DFT results

According to PBEsol+U+SOC, PbZn₂O₄ (#227) has a calculated energy band gap of 0.0 eV. At the PBEsol level, ZnCuIrLa (#160) shows a heat of formation of -0.3 eV/atom. At the r2SCAN+rVV10 level, AgPdNi₃ (#15) shows an average volume per atom of 13 Å3/atom. At the LDA level, In₂CS (#122) shows a heat of formation of 0.1 eV/atom.